First-principles data

Crystal & Space group & System & Theory & Remark & Result \\
\hline
GaAlNAs & P222$_1$, orthorhombic & (010)-plane biaxial strain: +2%, cell clamped out of plane & PBEsol & doubtful: the average over energy may be far from the value at the Fermi level itself, and can even change the other way & DOS within ~0.2 eV of E$_F$ 0.184 states/eV per atom \\
In2Al2GaSb4As & Imm2 & - & SevenNet-l3i5 (machine-learned potential) & - & θ$_D$ from elastic constants 198.6 K \\
LiIn2PS2 & I-4m2 & - & PBEsol & - & C$_{13}$ 35.91 GPa; C$_{33}$ 51.64 GPa; C$_{44}$ 26.53 GPa; Poisson's ratio from the Hill-averaged bulk and shear moduli 0.303; v$_L$ (polycrystal) 4.349 km s⁻¹; v$_t$ (polycrystal) 2.312 km s⁻¹ \\
YNbO4 & Cmmm & - & LDA & - & electron effective mass m* 0.79 mₑ \\
wurtzite BeS & P63mc & -1% biaxial strain in the (0001) plane & HSE06 & - & computed direct band gap 6.346 eV \\
NaBiSe$_2$ & R3m, rhombohedral & - & PET-OMAD-S (machine-learned potential) & - & average volume per atom 27 Å³/atom \\
Cu3Sn & P63/mmc & +2% biaxial strain in the (0001) plane & PBEsol & - & frequency of the lowest Γ-point optical mode (negative values denote imaginary frequencies) 77.04 cm-1 \\
AuZn$_4$ & I4/mmm, tetragonal & - & PET-MAD-S 1.6 (machine-learned potential) & - & ΔE$_f$ -0.1 eV per atom \\
LaAuZnGa$_2$ & I-4m2, tetragonal & - & HSEsol & - & DOS within ~0.2 eV of E$_F$ 0.302 states/eV per atom \\
SrSn$_4$Se$_2$S$_3$ & Immm, orthorhombic & fixed SrPb$_4$Se$_2$S$_3$ cell & r2SCAN & - & computed band-gap energy 0.5 eV \\
Cd$_6$S$_3$Se$_2$Te & P3m1, trigonal & - & HSE06 & - & electron effective mass m* 0.13 mₑ \\
SrPtP & P-6m2 & - & rMS-RPBEl & - & DOS within ~0.2 eV of E$_F$ 0.401 states/eV per atom; Fermi velocity averaged over the Fermi surface 6.880 10⁵ m/s \\